DFT results

DFT-HSE06 predicts that RbSr2BiO5 (Immm) has a computed direct gap E_g,dir of 2.971 eV.

DFT-PBEsol gives NiSn₂Bi (P2₁/m) an enthalpy of formation of -0.04 eV/atom.

DFT-PBEsol gives CaCo₂Ge₂ (I4/mmm) a computed band gap E_g of 0.00 eV.

DFT-r2SCAN gives TaRu4Al3 (P4/mmm) a V/N of 13.9 Å3/atom.